Simulation summary

At the RPBE ΔSCF on r²SCAN+rVV10 geometries level, a surface Al atom (bonded to 6 Ru and 4 Al, and to Cl of the adsorbate; level with the adsorbate-free surface's top heavy atom) beside reacted TiCl4 (split into Cl3Ti (on Al and Ru) and Cl (on Al and Ru)) on bare RuAl(110) (coverage 1.00 per nm²) (remark: its lab check passed, but had no case like this; other products may be lower) shows a XPS chemical shift of Al 2p3/2 from the substrate component of 0.77 eV.
According to LAK with a full core hole on r²SCAN geometries, an O atom (neighbours In at 2.07 Å (which has 5 O), In at 2.09 Å (6 O), In at 2.20 Å (6 O); 3.6 Å from the defect) at an O vacancy (charge 0; the missing O was bonded to 2 In, 1 Ga and 1 Zn; nearest metals In at 1.6 Å, In at 2.0 Å, Zn at 2.5 Å, Ga at 2.8 Å and Zn at 3.6 Å) in non-crystalline In–Ga–Zn oxide with [In]:[Ga]:[Zn] = 5:1:3 (1 eV broadening, energy scale calibrated to ZnO's measured peak) (remark: such values missed their lab check; a learned potential made the glass) has an onset energy of the oxygen K-edge NEXAFS spectrum at the 0.25 Mb level of 531.28 eV, a spectral centroid Ec of the oxygen K-edge absorption in the range 528 to 548 eV of 537.96 eV, an energy position of peak 1 of 3 in the O K-edge X-ray absorption near-edge structure of 533.5 eV, an O K-edge NEXAFS peak energy (2nd peak out of 3) of 537.5 eV and a hν at O K-edge XAS peak 3 of 3 of 545.5 eV.
At the HSE06 on r²SCAN geometries level, an O atom (bonded to 2 In and 2 Ga; 2.94 Å from the defect) at interstitial H (charge -1; as H on metal; nearest metals Zn at 1.8 Å, In at 1.9 Å, Zn at 2.5 Å, In at 2.7 Å and Ga at 3.3 Å) in non-crystalline In–Ga–Zn oxide with [In]:[Ga]:[Zn] = 3:1:2 (remark: such values missed their lab check; a learned potential made the glass; usually not the lowest form at this charge; includes a lasting rearrangement of the glass) shows an electric quadrupole coupling constant C_Q of the O-17 nucleus of -2.32 MHz.
At the optB88-vdW//rev-vdW-DF2 level, the reaction CH3CH(CH3)NCHCO* → CH3CH(CH3)NCH* + CO* on Ni(111) (remark: the same calculation in rev-vdW-DF2 missed its lab check) shows an energy barrier for the surface reaction from the adsorbed initial state of 0.46 eV.